Simulation summary

Formula; Symmetry; System; Functional; Result
CuPN₂; R-3m; temperature: 300, grain: 20; r2SCAN meta-GGA; "mean κ_lat at 300 K with no phonon–isotope scattering (r2SCAN phonon BTE) 125.71 W/m·K; mean fractional phonon linewidth at T = 300 K from r²SCAN Boltzmann transport calculations 0.5 %; off-diagonal fraction κOD/κL at 300 K (BTE, r2SCAN) 0.0 %; four-phonon contribution to the total scattering rate of heat-carrying phonons at 300 K (BTE, r2SCAN) 9 %"
matlockite-type SrClF; P4/nmm; -; r2SCAN meta-GGA; "mean κ_lat at 300 K with no phonon–isotope scattering (r2SCAN phonon BTE) 3.28 W/m·K; four-phonon contribution to the total scattering rate of heat-carrying phonons at 300 K (BTE, r2SCAN) 10 %"